NbSe₂S₂ in P1̄ by G₀W₀@r2SCAN (with r2SCAN's spin-orbit coupling added) => calculated minimum direct band gap (G0W0+SOC) 1.63 eV, calculated G₀W₀+SOC gap difference Eg(direct) − Eg(fundamental) 0.52 eV
KIrPbH₆ in F4̄3m by G₀W₀@r2SCAN (with r2SCAN's spin-orbit coupling added) => calculated minimum direct band gap (G0W0+SOC) 3.34 eV, calculated G₀W₀+SOC gap difference Eg(direct) − Eg(fundamental) 0.17 eV
SD-Li₂PO₂N by G₀W₀@r2SCAN (without spin-orbit coupling, for such light atoms) => calculated minimum direct band gap (G0W0+SOC) 9.04 eV, calculated G₀W₀+SOC gap difference Eg(direct) − Eg(fundamental) 0.04 eV
RuCd₂H₆ in R3̄ by G₀W₀@r2SCAN (with r2SCAN's spin-orbit coupling added) => calculated minimum direct band gap (G0W0+SOC) 3.98 eV, calculated G₀W₀+SOC gap difference Eg(direct) − Eg(fundamental) 0.20 eV
Ba₂Y₃Si₂O₈F₅ in Pba2 by G₀W₀@r2SCAN (with r2SCAN's spin-orbit coupling added) => calculated minimum direct band gap (G0W0+SOC) 7.88 eV, calculated G₀W₀+SOC gap difference Eg(direct) − Eg(fundamental) 0.00 eV
Cs₂S in P6₃/mmc by G₀W₀@r2SCAN (with r2SCAN's spin-orbit coupling added) => calculated minimum direct band gap (G0W0+SOC) 4.21 eV, calculated G₀W₀+SOC gap difference Eg(direct) − Eg(fundamental) 0.05 eV
ZrOSe in P4/nmm by G₀W₀@r2SCAN (with r2SCAN's spin-orbit coupling added) => calculated minimum direct band gap (G0W0+SOC) 1.45 eV, calculated G₀W₀+SOC gap difference Eg(direct) − Eg(fundamental) 0.00 eV
MgInCl₃ in R3m by G₀W₀@r2SCAN (with r2SCAN's spin-orbit coupling added) => calculated minimum direct band gap (G0W0+SOC) 5.74 eV, calculated G₀W₀+SOC gap difference Eg(direct) − Eg(fundamental) 0.00 eV
GaAsP2O8 in P1 by G₀W₀@r2SCAN (with r2SCAN's spin-orbit coupling added) => calculated minimum direct band gap (G0W0+SOC) 7.39 eV, calculated G₀W₀+SOC gap difference Eg(direct) − Eg(fundamental) 0.03 eV
Rb₃Ta₂NCl₁₀ in I4/mmm by G₀W₀@r2SCAN (with r2SCAN's spin-orbit coupling added) => calculated minimum direct band gap (G0W0+SOC) 5.01 eV, calculated G₀W₀+SOC gap difference Eg(direct) − Eg(fundamental) 0.02 eV
Mg₂ScSbO₆ in R3 by G₀W₀@r2SCAN (with r2SCAN's spin-orbit coupling added) => calculated minimum direct band gap (G0W0+SOC) 6.23 eV, calculated G₀W₀+SOC gap difference Eg(direct) − Eg(fundamental) 0.05 eV
BeSiP2 in I-42d by G₀W₀@r2SCAN => calculated minimum direct band gap (G0W0+SOC) 2.12 eV, calculated G₀W₀+SOC gap difference Eg(direct) − Eg(fundamental) 0.00 eV